When SnInBa4Sb2O12 (space group #166) is calculated with PBEsol, the compression modulus is 142 GPa.

We ran r²SCAN on V4MgLiN6 (space group #182) and found that its compression modulus is 266 GPa.

When Sc8O7N (space group Fm-3m) is calculated with r²SCAN, the compression modulus is 191 GPa.

We ran r²SCAN on Ba2MoO4 (space group I4/mmm) and found that its compression modulus is 125 GPa.